First-principles data

| compound | functional | energy change from the start [eV] |
|---|---|---|
| Si: silicon with 3 O added and 1 Si removed, structure 4a8bca | PBEsol | 0.38 |